Simulation summary

With HSE06, we obtain for ordered AlAs0.875P0.125 (F-43m, no. 216) a ΔEf of -0.63 eV per atom. Experimentally, AuSn (P63/mmc) has a density of 11.6 g/cm³ (NiAs type). With r2SCAN, we obtain for δ-AuSn (P6_3/mmc, no. 194) a density ρ of 11.39 g/cm³, an energy above the convex hull of competing phases of -33 meV/atom, an atomization energy per atom of 3.47 eV per atom and a density of states at the Fermi level of 0.32 per eV per atom. With r2SCAN+rVV10, we obtain for AgMg2GaS4 (I-42m, no. 121) a density ρ of 3.36 g/cm³, an energy above the convex hull of competing phases of 27 meV/atom and an atomization energy per atom of 3.90 eV per atom. With r2SCAN, we obtain for the MgPtCd(11-20) surface (P6_3/mmc, no. 194) a surface energy γ of 0.99 J/m^2.